TiBi2 (Fddd, #70) by r²SCAN => mass density 10.61 g/cm^3, E_hull (compound itself excluded from the hull) 2 meV per atom, cohesive energy per atom 3.24 eV/atom, N(EF) 0.40 per eV per atom
RbNa3Mg4F12 (Pmc2_1, #26) by r²SCAN => εs 8.9